| Crystal | Symmetry | System | Method | (-1/+1) defect level above the top of the valence band [eV] | (-1/+1) defect level below the bottom of the conduction band [eV] |
|---|---|---|---|---|---|
| Ba2TiS4 | Pnma | interstitial H | HSE | 2.01 | 0.94 |